DFT results

* *CCHCHCHCHC → *CCHCHCHCC + *H on Ir(111) predosed with oxygen to 5.8 atoms nm⁻², 1.03 nm² cell: r2SCAN+rVV10//rev-vdW-DF2 (remark: the same calculation in rev-vdW-DF2 missed its lab check on clean surfaces' barriers; the barrier may be too high, as the path starts above the reactants' lowest state) activation barrier from the adsorbed reactant 1.67 eV, reverse activation barrier from the separately adsorbed products 1.43 eV, energy of the transition state less that on the clean surface, both relative to the gas 1.33 eV